DFT results

formula, system, method, remark, piezoelectrically stiffened longitudinal sound velocity along the c axis [km s⁻¹]
Zn/Ta co-substituted wurtzite AlN with cation-site fractions of 25% Zn and 12.5% Ta, "0 GPa, Al30Zn12Ta6N48 quasirandom supercell, single configuration", r2SCAN, -, 7.71
"Al0.75Sc0.25N (wurtzite), In content 8.33% of cation sites", "0 GPa, Al32Sc12In4N48 quasirandom supercell, single configuration", LDA, -, 8.56
"GaN (wurtzite), Gd content 16.7% of cation sites", "(0001) film, -1% biaxial strain, one Ga40Gd8N48 SQS", r2SCAN, not checked against measurements, 6.82
"GaN (wurtzite), Sb content 16.7% of cation sites", "0 GPa, Ga40Sb8N48 quasirandom supercell, single configuration", r2SCAN, "not checked against measurements; the gap is narrow, which makes responses unsure", 6.96
Sr/Ti co-substituted wurtzite AlN with cation-site fractions of 8.33% Sr and 8.33% Ti, "0 GPa, Al40Sr4Ti4N48 quasirandom supercell, single configuration", r2SCAN, -, 9.51
wurtzite AlN with Li on 4.17% of the cation sites and Ta on 4.17% of the cation sites, "stress-free, one quasi-random Al44Li2Ta2N48 cell", HSE06, -, 9.89
wurtzite GaN with Zn on 4.17% of the cation sites and Sn on 4.17% of the cation sites, "stress-free, one quasi-random Ga44Zn2Sn2N48 cell", PBEsol, not checked against measurements, 7.79
hexagonal wurtzite Al0.67Sc0.33N with a cation-site Zn fraction of 8.33% and an anion-site O fraction of 8.33%, "0 GPa, Al28Sc16Zn4N44O4 quasirandom supercell, single configuration", r2SCAN, -, 8.22
Be/Ti co-substituted wurtzite AlN with cation-site fractions of 16.7% Be and 16.7% Ti, "0 GPa, Al32Be8Ti8N48 quasirandom supercell, single configuration", LDA, -, 9.37
Mg/Ti co-substituted wurtzite GaN with cation-site fractions of 12.5% Mg and 12.5% Ti, "0 GPa, Ga36Mg6Ti6N48 quasirandom supercell, single configuration", r2SCAN+rVV10, not checked against measurements, 7.73
Mg/Hf co-substituted wurtzite AlN with cation-site fractions of 16.7% Mg and 16.7% Hf, "(0001) film, -2% biaxial strain, one Al32Mg8Hf8N48 SQS", r2SCAN+rVV10, not checked against measurements, 8.05
"wurtzite AlN with Y on 8.33% of the cation sites, with the dopants confined to every second basal plane", "stress-free, Al44Y4N48 cell", PBEsol, -, 9.91
"GaN (wurtzite), B content 8.33% of cation sites", "(0001) film, +1% biaxial strain, one Ga44B4N48 SQS", LDA, not checked against measurements, 8.21
Ca/Hf co-substituted wurtzite AlN with cation-site fractions of 8.33% Ca and 8.33% Hf, "(0001) film, 0% biaxial strain, one Al40Ca4Hf4N48 SQS", r2SCAN, not checked against measurements, 8.89
Mg/Hf co-substituted wurtzite GaN with cation-site fractions of 8.33% Mg and 8.33% Hf, "(0001) film, -2% biaxial strain, one Ga40Mg4Hf4N48 SQS", LDA, not checked against measurements, 7.53
Li/In co-substituted wurtzite ZnO with cation-site fractions of 25% Li and 25% In, "0 GPa, Zn24Li12In12O48 quasirandom supercell, single configuration", PBEsol, "not checked against measurements; the gap is narrow, which makes responses unsure", 4.85
"vacancy-compensated Mg-doped wurtzite Al0.67Sc0.33N (Mg on 12.5% of cation sites, vacancies on 4.17% of N sites)", "0 GPa, Al26Sc16Mg6N46 quasirandom supercell, single configuration", r2SCAN+rVV10, -, 8.12
hexagonal wurtzite Al0.67Sc0.33N with a cation-site Be fraction of 8.33% and an anion-site O fraction of 8.33%, "0 GPa, Al28Sc16Be4N44O4 quasirandom supercell, single configuration", r2SCAN, -, 8.60
Mg/Nb co-substituted wurtzite GaN with cation-site fractions of 33.3% Mg and 16.7% Nb, "0 GPa, Ga24Mg16Nb8N48 quasirandom supercell, single configuration", r2SCAN, not checked against measurements, 6.79
"BeO (wurtzite), Zn content 8.33% of cation sites", "0 GPa, Be44Zn4O48 quasirandom supercell, single configuration", r2SCAN+rVV10, not checked against measurements, 11.52
wurtzite ZnO with Li on 16.7% of the cation sites and B on 16.7% of the cation sites, "stress-free, one quasi-random Zn32Li8B8O48 cell", r2SCAN, not checked against measurements, 5.89
"GaN (wurtzite), Gd content 8.33% of cation sites", "(0001) film, +1% biaxial strain, one Ga44Gd4N48 SQS", PBEsol, not checked against measurements, 7.07
Ca/Ti co-substituted wurtzite GaN with cation-site fractions of 16.7% Ca and 16.7% Ti, "(0001) film, +2% biaxial strain, one Ga32Ca8Ti8N48 SQS", LDA, not checked against measurements, 6.75
"Al0.75Sc0.25N (wurtzite), Y content 2.08% of cation sites", "0 GPa, Al35Sc12YN48 quasirandom supercell, single configuration", HSE06, -, 9.22
wurtzite AlN with Sc on 16.7% of the cation sites, "(0001) film at 0% biaxial strain, one quasi-random Al40Sc8N48 cell", PBEsol, not checked against measurements, 9.53
wurtzite ZnO with Ca on 41.7% of the cation sites, "stress-free, one quasi-random Zn28Ca20O48 cell", PBEsol, not checked against measurements, 5.57
"AlN (wurtzite), Nd content 25% of cation sites", "0 GPa, Al36Nd12N48 quasirandom supercell, single configuration", PBEsol, -, 7.63
"Al0.75Sc0.25N (wurtzite), Hf content 18.8% of cation sites, compensating cation vacancies 6.25% of cation sites", "0 GPa, Al24Sc12Hf9N48 quasirandom supercell, single configuration", r2SCAN+rVV10, -, 6.66
Ca/Ti co-substituted wurtzite AlN with cation-site fractions of 16.7% Ca and 16.7% Ti, "(0001) film, -3% biaxial strain, one Al32Ca8Ti8N48 SQS", r2SCAN, not checked against measurements, 9.51
"Al0.75Sc0.25N (wurtzite), Hf content 6.25% of cation sites, compensating cation vacancies 2.08% of cation sites", "(0001) film, -1% biaxial strain, one Al32Sc12Hf3N48 SQS", r2SCAN, not checked against measurements, 8.39
Mg/Ti co-substituted wurtzite AlN with cation-site fractions of 16.7% Mg and 16.7% Ti, "(0001) film, 0% biaxial strain, one Al32Mg8Ti8N48 SQS", PBEsol, not checked against measurements, 9.04
Zn/Si co-substituted wurtzite AlN with cation-site fractions of 4.17% Zn and 4.17% Si, "0 GPa, Al44Zn2Si2N48 quasirandom supercell, single configuration", r2SCAN+rVV10, -, 11.00